Simulation summary

| crystal | space group | case | theory | remark | result |
|---|---|---|---|---|---|
| Ba2RhPdSn4 | Amm2 | +3% equibiaxial strain in (100), other strain components zero | DFT (PBEsol) | - | energy relative to the unstrained cell 16.39 meV/atom; mean in-plane stress, positive in tension 3.240 GPa |
| FePtPdNi | I-4m2 | - | DFT (PBEsol) | - | volume 13.0 Å³/atom |
| UCr2 | Fd-3m | - | PET-OMat-S (machine-learned potential) | - | lowest optical phonon at the zone centre (negative if imaginary) 54.15 cm⁻¹ |
| FeCo2Ni2 | R3m | - | MACE-MPA-0 (machine-learned potential) | - | elastic constant C44 74.00 GPa; Poisson's ratio (Hill average) 0.300; longitudinal speed of sound in a polycrystal 5.861 km/s; transverse speed of sound in a polycrystal 3.134 km/s; elastic Debye temperature 466.3 K |
| SrCa4MgS6 | C2/m | - | PBEsol+D3 | doubtful: it includes the strain energy of another functional's geometry | energy of formation -2.25 eV/atom |
| KHCl2 | P21/m | - | HSE06+BSE | - | binding energy of the lowest direct exciton 1.233 eV; energy of the lowest bright exciton 5.574 eV; refractive index at 589 nm with excitons 1.705 |
| Ag2TiN2 | P-3m1 | - | DFT (PBEsol) | - | density of states within about 0.2 eV of the Fermi level 0.243 states/eV per atom; shear modulus (Hill average) 46.74 GPa; Young's modulus (Hill average) 128.3 GPa; elastic constant C11 298.1 GPa; elastic constant C12 116.5 GPa; elastic constant C13 115.5 GPa |
| TaW2Mo8 | C2/m | - | HSE06 hybrid DFT | - | calculated band gap 0.00 eV |